Simulation summary

According to r2SCAN with a full core hole, an O atom (neighbours Ga at 1.86 Å (which has 4 O), Zn at 2.05 Å (5 O), Ga at 2.06 Å (3 O), In at 2.36 Å (5 O); 2.63 Å from the defect) at an O vacancy (charge 0; the missing O was bonded to 2 In, 1 Ga and 1 Zn; nearest metals Ga at 1.5 Å, Zn at 2.2 Å, In at 2.3 Å, In at 2.8 Å and Ga at 3.3 Å) in amorphous InGaZnO4 (cooled at 270 K/ps) (1 eV broadening, energy scale calibrated to ZnO's measured peak) (remark: such values missed their lab check; a learned potential made the glass) has an O K-edge absorption onset at a cross section of 0.25 Mb of 531.75 eV, a center of gravity of the O K-edge absorption from 528 to 548 eV of 538.36 eV, a 1st peak energy in O K-XANES (of 3 peaks) of 534.4 eV, an energy of the 2nd of 3 maxima in the oxygen K-edge X-ray absorption spectrum of 536.1 eV and a photon energy at the 3rd of 3 O K-edge absorption maxima of 540.6 eV.

At the r2SCAN with half a core hole level, an O atom (neighbours Ga at 1.86 Å (which has 4 O), Ga at 1.88 Å (4 O), In at 2.07 Å (5 O)) in non-crystalline In–Ga–Zn oxide with [In]:[Ga]:[Zn] = 3:2:1 (defect-free, quenched sample 2, 1 eV broadening, energy scale calibrated to ZnO's measured peak) (remark: such values missed their lab check; a learned potential made the glass) shows an O K-edge absorption onset at a cross section of 0.25 Mb of 532.74 eV, a center of gravity of the O K-edge absorption from 528 to 548 eV of 539.03 eV, a 1st peak energy in O K-XANES (of 3 peaks) of 537.1 eV, an energy of the 2nd of 3 maxima in the oxygen K-edge X-ray absorption spectrum of 539.0 eV and a photon energy at the 3rd of 3 O K-edge absorption maxima of 545.9 eV.

At the LAK with a full core hole on r2SCAN geometries level, an O atom (neighbours Zn at 1.89 Å (which has 3 O), Zn at 1.99 Å (4 O), In at 2.16 Å (4 O), In at 2.28 Å (6 O); 2.69 Å from the defect) at an O vacancy (charge 0; the missing O was bonded to 2 In and 2 Zn; nearest metals Zn at 1.6 Å, In at 1.9 Å, In at 2.2 Å, Zn at 2.4 Å and In at 3.5 Å) in non-crystalline In–Ga–Zn oxide with [In]:[Ga]:[Zn] = 2:1:1 (1 eV broadening, energy scale calibrated to ZnO's measured peak) (remark: such values missed their lab check; a learned potential made the glass) shows an O K-edge absorption onset at a cross section of 0.25 Mb of 531.46 eV, a center of gravity of the O K-edge absorption from 528 to 548 eV of 538.19 eV, a 1st peak energy in O K-XANES (of 2 peaks) of 535.0 eV and an energy of the 2nd of 2 maxima in the oxygen K-edge X-ray absorption spectrum of 538.7 eV.

At the LAK with a full core hole on r2SCAN geometries level, an O atom (of a hydroxyl; neighbours In at 2.15 Å (which has 6 O), In at 2.17 Å (5 O), In at 2.40 Å (6 O); H at 0.994 Å; 0.99 Å from the defect) at interstitial H (charge +1; as a hydroxyl; nearest metals In at 2.6 Å, Ga at 2.6 Å, In at 2.7 Å, In at 3.1 Å and In at 3.2 Å) in amorphous In-Ga-Zn oxide (In:Ga:Zn = 2:1:3) (1 eV broadening, energy scale calibrated to ZnO's measured peak) (remark: such values missed their lab check; a learned potential made the glass; includes a lasting rearrangement of the glass) shows an O K-edge absorption onset at a cross section of 0.25 Mb of 533.41 eV, a center of gravity of the O K-edge absorption from 528 to 548 eV of 539.60 eV, a 1st peak energy in O K-XANES (of 3 peaks) of 534.7 eV, an energy of the 2nd of 3 maxima in the oxygen K-edge X-ray absorption spectrum of 536.4 eV and a photon energy at the 3rd of 3 O K-edge absorption maxima of 539.2 eV.

According to r2SCAN with a full core hole, an O atom (neighbours Ga at 1.88 Å (which has 5 O), Zn at 1.91 Å (4 O), Zn at 1.98 Å (5 O), Zn at 2.34 Å (5 O)) in amorphous Ga-Zn-O with Ga:Zn = 1:1 (defect-free, quenched sample 4, 1 eV broadening, energy scale calibrated to ZnO's measured peak) (remark: such values missed their lab check; a learned potential made the glass) has an O K-edge absorption onset at a cross section of 0.25 Mb of 532.34 eV, a center of gravity of the O K-edge absorption from 528 to 548 eV of 538.78 eV, a 1st peak energy in O K-XANES (of 3 peaks) of 534.3 eV, an energy of the 2nd of 3 maxima in the oxygen K-edge X-ray absorption spectrum of 537.9 eV and a photon energy at the 3rd of 3 O K-edge absorption maxima of 547.1 eV.

According to r2SCAN with half a core hole, an O atom (of a hydroxyl; neighbours In at 2.10 Å (which has 4 O), In at 2.29 Å (6 O), In at 2.38 Å (6 O); H at 1.002 Å; 1.0 Å from the defect) at interstitial H (charge +1; as a hydroxyl; nearest metals In at 2.5 Å, In at 2.7 Å, In at 2.8 Å, In at 2.8 Å and In at 2.9 Å) in amorphous In-Zn-O with In:Zn = 5:1 (1 eV broadening, energy scale calibrated to ZnO's measured peak) (remark: such values missed their lab check; a learned potential made the glass) has an O K-edge absorption onset at a cross section of 0.25 Mb of 533.05 eV, a center of gravity of the O K-edge absorption from 528 to 548 eV of 539.76 eV, a 1st peak energy in O K-XANES (of 2 peaks) of 534.7 eV and an energy of the 2nd of 2 maxima in the oxygen K-edge X-ray absorption spectrum of 539.6 eV.